Computed values

formula  system  theory  result
gaseous SnH3(hmds)  name: (bis(trimethylsilyl)amido)trihydridotin  ωB97M-V//ωB97X-D3(BJ)  N 2p AO contribution to the ionized MO (vertical ionization) 65 %; C 2p AO contribution to the ionized MO (vertical ionization) 22 %; H 1s AO contribution to the ionized MO (vertical ionization) 7 %; r_rms of the orbital vacated on vertical ionisation 2.0 angstrom
gaseous Y(NEtMe)2(OH)  name: bis(ethylmethylamido)(hydroxo)yttrium  ωB97M-V//ωB97X-D3(BJ)  N 2p AO contribution to the ionized MO (vertical ionization) 72 %; H 1s AO contribution to the ionized MO (vertical ionization) 18 %; Y 4d AO contribution to the ionized MO (vertical ionization) 4 %; r_rms of the orbital vacated on vertical ionisation 1.7 angstrom
gaseous BCl2(NC4H8)  name: dichloro(pyrrolidino)borane  ωB97M-V//ωB97X-D3(BJ)  N 2p AO contribution to the ionized MO (vertical ionization) 58 %; H 1s AO contribution to the ionized MO (vertical ionization) 16 %; Cl 3p AO contribution to the ionized MO (vertical ionization) 13 %; C 2p AO contribution to the ionized MO (vertical ionization) 7 %; B 2p AO contribution to the ionized MO (vertical ionization) 4 %; r_rms of the orbital vacated on vertical ionisation 1.7 angstrom
gaseous Y(NMe2)2(OH)  name: bis(dimethylamido)(hydroxo)yttrium  ωB97M-V//ωB97X-D3(BJ)  N 2p AO contribution to the ionized MO (vertical ionization) 72 %; H 1s AO contribution to the ionized MO (vertical ionization) 18 %; Y 4d AO contribution to the ionized MO (vertical ionization) 4 %; r_rms of the orbital vacated on vertical ionisation 1.7 angstrom
gaseous Y(NH2)(NMe2)2  name: amidobis(dimethylamido)yttrium  ωB97M-V//ωB97X-D3(BJ)  N 2p AO contribution to the ionized MO (vertical ionization) 73 %; H 1s AO contribution to the ionized MO (vertical ionization) 18 %; r_rms of the orbital vacated on vertical ionisation 1.8 angstrom
gaseous Mg(NEtMe)2  name: bis(ethylmethylamido)magnesium  ωB97M-V//ωB97X-D3(BJ)  N 2p AO contribution to the ionized MO (vertical ionization) 77 %; H 1s AO contribution to the ionized MO (vertical ionization) 19 %; r_rms of the orbital vacated on vertical ionisation 1.9 angstrom